{"formula": "(110) Be4Te3Se surface", "sg": "I-42m, no. 121", "xc": "r²SCAN+rVV10", "surface energy γ [J m-2]": 0.60}
{"formula": "GaCdPS", "sg": "R3m, no. 160", "xc": "r2SCAN", "shear modulus G [GPa]": 34, "E-modulus [GPa]": 89}
{"formula": "CuCdGaS3", "sg": "Cm", "xc": "Boltzmann equation in r²SCAN", "relative coherence contribution to the lattice thermal conductivity at 300 K (BTE, r2SCAN) [%]": 1.54, "anisotropy factor κ_lat(max)/κ_lat(min) at T = 300 K from the BTE with the r2SCAN meta-GGA": 1.35, "lowest principal lattice thermal conductivity at 300 K from the phonon Boltzmann equation with r2SCAN force constants [W/mK]": 5.36, "average frequency-normalised phonon linewidth at 300 K (Boltzmann transport, r2SCAN) [%]": 2.40, "avg. lattice thermal conductivity (LTC) at 300 K with the r2SCAN meta-GGA [W/mK]": 6.2}
{"formula": "SnPt7", "sg": "Fm-3m, no. 225", "xc": "r2SCAN", "atomic volume [Å³ per atom]": 15.8}
{"formula": "In4SbAs3", "sg": "P-43m", "case": "temperature: 300", "xc": "HSE06", "phonon thermal conductivity along c at 300 K from Boltzmann transport calculations with the HSE06 hybrid functional [W/mK]": 17.09}
{"formula": "MnFe3", "sg": "Pm-3n", "case": "(221) surface", "xc": "r2SCAN", "surface energy γ [J m-2]": 2.47}
{"formula": "ZnBa2Se3", "sg": "Pnma, no. 62", "case": "temperature: 300", "xc": "Boltzmann equation in PBEsol", "directionally averaged lattice thermal conductivity κl at 300 K from the phonon BTE with PBEsol force constants [W/mK]": 1.32, "smallest eigenvalue of κ_lat (PBEsol, phonon BTE, T = 300 K) [W/mK]": 1.01, "lattice thermal conductivity anisotropy κ_max/κ_min at 300 K (PBEsol, BTE)": 1.87, "mean relative phonon linewidth at 300 K (BTE, PBEsol) [%]": 2.00, "relative contribution of phonon coherences to the lattice thermal conductivity at 300 K (BTE, PBEsol) [%]": 12.00}
{"formula": "HfO2", "sg": "Pbcn, no. 60", "xc": "r2SCAN", "r2SCAN high-frequency relative permittivity": 4.38, "observed": "HfO2 (phase not stated): electronic permittivity = 4 (refractive index squared)"}
{"formula": "SnHgCu2SeS3", "sg": "Cm, no. 8", "case": "temperature: 300", "xc": "PBEsol", "proportion of heat-carrying phonon scattering caused by 4-phonon interactions at 300 K (Peierls-Boltzmann equation, DFT-PBEsol) [%]": 27.8, "mean free path at which the normalised cumulative κph reaches 0.5 at 300 K in PBEsol BTE calculations [nm]": 71.4}
{"formula": "Ba2NaO", "sg": "Cmme, no. 67", "case": "wavelength: 555, thickness: 200", "xc": "PBEsol, from the optical spectrum", "ωp,intra [eV]": 2.29}
{"formula": "Cd3Te2S", "sg": "Cc, no. 9", "case": "temperature: 600, bands: hse06, carriers: electrons, doping: 19", "xc": "strained cells' levels (r²SCAN, without spin-orbit coupling)", "deformation potential Ξ of the conduction band [eV]": 4.5}
{"formula": "TaCu3TeSe2S", "sg": "Cm, no. 8", "xc": "HSE06", "net spin moment [μB/atom]": 0.00}
{"formula": "K5Te3", "sg": "I4/m, no. 87", "case": "wavelength: 850, thickness: 1500, diameter: 30, bias: 3, gap: HSE06, bands: hse06, hole mobility: 1.5", "xc": "AMSET (on HSE06's bands)", "remark": "with an input set by hand", "electron drift mobility in the photodiode [cm²/(V s)]": 17.6}
{"formula": "Ba4Ta2O9", "sg": "P63/m", "case": "(10-11) surface", "xc": "r2SCAN", "remark": "perhaps lowered by a distortion", "surface energy γ [J m-2]": 0.88}
{"formula": "YCuSe2", "sg": "R-3m", "case": "temperature: 300, grain: 20", "xc": "Boltzmann equation in PET-MAD, on a structure that the potential relaxed and DFT didn't", "Tr(κL)/3 at 300 K (BTE, ML interatomic potential) [W/mK]": 1.99, "largest eigenvalue of the κl tensor at 300 K (MLIP + BTE) [W/mK]": 2.13, "lowest principal lattice thermal conductivity (LTC) at 300 K from a phonon BTE calculation with a machine learning potential (MLP) [W/mK]": 1.93, "ratio of maximum to minimum directional lattice thermal conductivity at 300 K from the Boltzmann transport equation with a machine learning interatomic potential": 1.10, "directionally averaged lattice thermal conductivity κL of the isotopically pure crystal at 300 K from the phonon BTE with an ML potential [W/mK]": 2.00, "average phonon linewidth-to-frequency ratio at 300 K from the Boltzmann transport equation with a machine-learned interatomic potential [%]": 4.50}
{"formula": "antiperovskite SnBa3O", "xc": "r²SCAN+rVV10", "bulk modulus K [GPa]": 43}
{"formula": "CoSn2", "sg": "I4/mcm", "case": "(110) surface", "xc": "r2SCAN", "work function [eV]": 4.62}
{"formula": "ScCdRbTe3", "sg": "Cmcm, no. 63", "xc": "r²SCAN+rVV10", "remark": "with a line 82% as strong at 78 cm⁻¹", "phonon frequency ω of the strongest Raman-active mode with ω > 50 cm⁻¹ [cm-1]": 136}
{"formula": "(121) W2Ca2SrBa3O12 surface", "sg": "P1, no. 1", "xc": "r²SCAN+rVV10", "surface energy γ [J m-2]": 1.35}
{"formula": "Zn2SiTe4", "sg": "I-4, no. 82", "case": "temperature: 300", "xc": "r2SCAN", "lattice thermal conductivity along the most conductive direction at 300 K (r2SCAN) [W/mK]": 5.92, "isotropic average of the lattice thermal conductivity tensor at 300 K without isotopic disorder (phonon Boltzmann equation, r2SCAN meta-GGA) [W/mK]": 5.53, "proportion of heat-carrying phonon scattering due to four-phonon interactions in an r2SCAN BTE calculation at 300 K [%]": 8.2, "MFP below which phonons contribute 50% of κ_lat at 300 K (r²SCAN, BTE) [nm]": 79.1, "lattice thermal conductivity κa at 300 K from r2SCAN BTE calculations [W/mK]": 5.92, "lattice thermal conductivity along the b axis at 300 K (BTE, r2SCAN) [W/mK]": 5.92}
{"formula": "Bi4MgS7", "sg": "Cm", "case": "(20-3) surface", "xc": "r²SCAN+rVV10", "surface energy γ [J m-2]": 0.51}
{"formula": "GaZnCsF6", "sg": "Imma, no. 74", "xc": "r²SCAN0", "theoretical lowest direct bandgap [eV]": 7.85, "theoretical density [g/cc]": 4.69, "energy relative to competing phases [meV/atom]": -31}
{"formula": "InCu3O6", "sg": "Cmmm, no. 65", "xc": "r²SCAN+U", "maximum magnetic moment on an individual atom [Bohr magnetons]": 0.94, "volume magnetization μ0M [T]": 0.00, "magnetic energy difference ΔE = E_other − EFM (lowest-energy other order) [meV per magnetic atom]": -26}
{"formula": "Li4Mn3O8", "sg": "C2/m", "xc": "r²SCAN+U", "theoretical density [g/cc]": 4.01, "energy relative to competing phases [meV/atom]": 56}
{"formula": "Ga2Mg2CaN4", "sg": "P4_2/m, no. 84", "case": "temperature: 300", "xc": "HSE06", "phonon thermal conductivity along c at 300 K from Boltzmann transport calculations with the HSE06 hybrid functional [W/mK]": 9.90}
{"formula": "WThB4", "sg": "Cmmm, no. 65", "xc": "r2SCAN", "atomic volume [Å³ per atom]": 11.4}
{"formula": "As4Se5", "sg": "P2_1, no. 4", "xc": "r2SCAN", "bulk modulus K [GPa]": 6}
{"formula": "ZnMnTi2O6", "sg": "R3", "xc": "r²SCAN+U", "remark": "without scattering by spins", "κL along a at 300 K (BTE, r2SCAN+U) [W/mK]": 6.32, "r2SCAN+U phonon thermal conductivity in the b direction at 300 K from the Boltzmann transport equation [W/mK]": 6.32, "c-axis lattice thermal conductivity at 300 K from the Boltzmann transport equation with r2SCAN+U [W/mK]": 5.16, "maximum directional κL at 300 K from the r2SCAN+U phonon Boltzmann transport equation [W/mK]": 6.32, "orientation-averaged κph at 300 K with all elements monoisotopic (Boltzmann transport, r2SCAN with a Hubbard U correction) [W/mK]": 5.97}
{"formula": "InScO3", "sg": "R-3, no. 148", "xc": "Boltzmann equation in the hybrid HSE06", "κC/(κP + κC) at 300 K (phonon BTE, HSE06) [%]": 3.19, "ratio of maximum to minimum directional lattice thermal conductivity at 300 K from the Boltzmann transport equation with HSE06": 1.03, "phonon thermal conductivity κph in the direction where it is lowest, from the Boltzmann equation with HSE06 at 300 K [W/mK]": 10.74, "average phonon linewidth as a percentage of frequency at 300 K from a BTE calculation at the HSE06 level [%]": 1.80, "HSE06 lattice thermal conductivity κ_lat at 300 K, averaged over x, y and z [W/mK]": 11.0}
{"formula": "Sc5SbTe4", "sg": "I4/m, no. 87", "case": "gap: HSE06, wavelength: 277, period: 76, width: 23, height: 114", "xc": "r²SCAN+rVV10, with independent particles", "thin-film refractive index (n) at λ = 277 nm": 2.49, "film extinction coefficient at 277 nm": 1.90}
{"formula": "c-In2O3", "xc": "G0W0 from r²SCAN (with r²SCAN's spin-orbit coupling added)", "minimum vertical band gap from one-shot GW with spin-orbit coupling [eV]": 2.85, "theoretical minimum direct gap minus fundamental gap from G0W0 with spin-orbit coupling [eV]": 0.00}
{"formula": "Cd8Pt4Ca3", "sg": "Fm-3m, no. 225", "xc": "PBEsol", "formation energy from the elements [eV/atom]": -0.51}